DFT results

KLaTi2O6 (I-42m), (100) surface, 10.9 Å film
functional: HSE03
VBM depth below vacuum: 7.02 eV

Cs2PbSnICl5 (Pmmm)
functional: PET-OMat-S (machine-learned potential)
formation enthalpy: -1.54 eV atom⁻¹

Ga3InN4 (Cm)
functional: r²SCAN
directional harmonic mean hole mass ⟨1/mh*⟩⁻¹: 0.430 mₑ

Ir2NiSi6 (I4/mmm), (100) surface, 3.9 Å film
functional: GGA-PBEsol
average nearest-neighbor distance ⟨dNN⟩: 2.336 Å
z_max − z_min of the slab's atomic positions: 2.966 Å
shortest nearest-neighbor distance: 2.317 Å